First-principles data

formula & case & functional & remark & intrinsic coercive field from the path's steepest slope (forward) [MV/cm] & intrinsic coercive field from the path's steepest slope (backward) [MV/cm] \\
\hline
polar orthorhombic (Pca21) ZrO2 with Y on 6.25% of the cation sites and compensating vacancies on 1.56% of the O sites & (001) film at +2% biaxial strain, one quasi-random Zr30Y2O63 cell, uniform polarization reversal with oxygen crossing the cation planes, through Pbcm & r2SCAN+rVV10 & this method missed its lab check; real films switch at far lower fields & 14.7 & 13.9 \\
Hf$_{0.5}$Zr$_{0.5}$O$_{2}$ (Pca2₁) doped with Ti at 6.25% of the cation sublattice & (111) film, -3% biaxial strain, Hf$_{15}$Zr$_{15}$Ti$_{2}$O$_{64}$ SQS cell, homogeneous polarization switching via Pbcm with O crossing the cation planes & DFT (LDA) & the same calculation in r2SCAN+rVV10 missed its lab check; real films switch at far lower fields & 14.8 & 13.6 \\
HfO$_{2}$:Co (Pca2₁, 3.12% cation-site substitution, 1.56% of O sites vacant for charge balance) & stress-free, single Hf$_{31}$CoO$_{63}$ special quasirandom structure, collective polarization reversal through the nonpolar tetragonal intermediate & DFT-r2SCAN & the same calculation in r2SCAN+rVV10 missed its lab check; real films switch at far lower fields & 16.5 & 14.2 \\
polar orthorhombic Hf$_{0.5}$Zr$_{0.5}$O$_{2}$ whose cation sites are 3.12% Gd and 3.12% Sc, with 1.56% of the O sites vacant to compensate & stress-free, single Hf$_{15}$Zr$_{15}$GdScO$_{63}$ special quasirandom structure, collective polarization reversal through the nonpolar tetragonal intermediate & DFT (LDA) & the same calculation in r2SCAN+rVV10 missed its lab check; real films switch at far lower fields & 8.5 & 7.9 \\
ZrO$_{2}$ (Pca2₁) doped with Te at 12.5% of the cation sublattice & stress-free, single Zr$_{28}$Te$_{4}$O$_{64}$ special quasirandom structure, collective polarization reversal through the nonpolar tetragonal intermediate & DFT (LDA) & the same calculation in r2SCAN+rVV10 missed its lab check; the tetragonal structure is distorted; real films switch at far lower fields & 27.2 & 19.8 \\
polar orthorhombic (Pca21) Hf0.5Zr0.5O2 with Gd on 6.25% of the cation sites, Ce on 3.12% of the cation sites and compensating vacancies on 1.56% of the O sites & stress-free, one quasi-random Zr15Hf14Gd2CeO63 cell, uniform polarization reversal through the tetragonal structure & DFT-r2SCAN & the same calculation in r2SCAN+rVV10 missed its lab check; real films switch at far lower fields & 9.9 & 6.0 \\
wurtzite GaN doped with 25% Dy on the cation sites & zero external stress, single Ga$_{36}$Dy$_{12}$N$_{48}$ SQS cell, concerted ferroelectric switching via layered hexagonal geometry & r2SCAN+rVV10 & this method missed its lab check; real films switch at far lower fields & 28.6 & 26.8 \\
ZrO$_{2}$:Ca (Pca2₁, 3.12% cation-site substitution, 1.56% of O sites vacant for charge balance) & ε = +1% (biaxial), (111) film, Zr$_{31}$CaO$_{63}$ SQS supercell, uniform P reversal along the tetragonal-mediated path & DFT-r2SCAN & the same calculation in r2SCAN+rVV10 missed its lab check; real films switch at far lower fields & 7.7 & 4.7 \\
Pca2₁ Hf$_{0.5}$Zr$_{0.5}$O$_{2}$ & (111) thin film, in-plane biaxial strain -2%, one Hf$_{16}$Zr$_{16}$O$_{64}$ quasirandom supercell, homogeneous ferroelectric switching along the polar/spacer layer-exchange path & r2SCAN+rVV10 & this method missed its lab check; real films switch at far lower fields & 11.9 & 11.5 \\
polar orthorhombic (Pca21) ZrO$_{2}$ with Ca on 3.12% of the cation sites and Ta on 6.25% of the cation sites & stress-free, single Zr$_{29}$Ta$_{2}$CaO$_{64}$ special quasirandom structure, collective polarization reversal through the Pbcm intermediate with oxygen crossing the cation planes & DFT-PBEsol & the same calculation in r2SCAN+rVV10 missed its lab check; real films switch at far lower fields & 15.1 & 15.3 \\
polar orthorhombic HfO$_{2}$ whose cation sites are 6.25% Al and 6.25% Y, with 3.12% of the O sites vacant to compensate & stress-free, single Hf$_{28}$Al$_{2}$Y$_{2}$O$_{62}$ special quasirandom structure, collective polarization reversal through the Pbcm intermediate with oxygen crossing the cation planes & DFT-PBEsol & the same calculation in r2SCAN+rVV10 missed its lab check; the polar phase is strongly distorted; real films switch at far lower fields & 15.1 & 14.4 \\
magnesium- and hafnium-codoped wurtzite GaN, with 16.7% and 16.7% of cation sites occupied, respectively & zero external stress, single Ga$_{32}$Mg$_{8}$Hf$_{8}$N$_{48}$ SQS cell, concerted ferroelectric switching via layered hexagonal geometry & DFT (LDA) & the same calculation in r2SCAN+rVV10 missed its lab check; real films switch at far lower fields & 20.7 & 21.6 \\